DFT results

Compound  Case  Functional  Remark  Result
β-Si3N4(0001) with 6.0 F and 6.0 NH per nm²  etch step (*N)2(*NH)SiF + HCl(g) → (*N)(*NH)SiClF + *NH (HCl breaking the Si-N back bond (to *N)), 1.50 nm² cell  r2SCAN+rVV10  the saddle covers only a later part of the step; charges from the smooth valence density  partial charge (Bader) on the reacting silicon at the transition state 3.06 e; partial charge (Bader) on the reacting nitrogen at the transition state -1.97 e; partial charge (Bader) on the reacting chlorine at the transition state -0.75 e; partial charge (Bader) on the reacting hydrogen at the transition state 0.46 e
amorphous SiO2 with 4.1 F per nm²  etch step (*O)2SiF2 + HF(g) + HF(g) → (*O)SiF3 + *OH + HF(g) (HF breaking the Si-O back bond, with a second HF as the proton's relay; once the site has reacted with 1 HF), at the Si that starts bonded to F at 1.56, F at 1.57, O at 1.60 and O at 1.60 Å, whose 1.60 Å bond breaks, 1.45 nm² cell  r2SCAN+rVV10  one patch of a glass that a learned potential made; one site of one small amorphous model; the surface is metastable, as it has a lower form; charges from the smooth valence density  partial charge (Bader) on the reacting silicon at the transition state 3.28 e; partial charge (Bader) on the reacting oxygen at the transition state -1.56 e